First-principles data

Bi₂CuSbO₄(TeO₃)₂ [P-1], (010)-oriented surface, slab: large | the study of adsorption in HSE06+D4 (starting from r2SCAN's structures) | HSE06-D4 adsorption energy of CO -1.03 eV
Ba2PdO3 [Immm], (001) surface, slab: large | the study of adsorption in HSE06+D4 (starting from r2SCAN's structures) | HSE06-D4 adsorption energy of CO -0.67 eV